DFT results

Crystal & Space group & Theory & Remark & Highest zone-center phonon [cm-1] \\
\hline
Mg2ScCu3 & P4/mmm & r2SCAN & without LO-TO splitting & 270 \\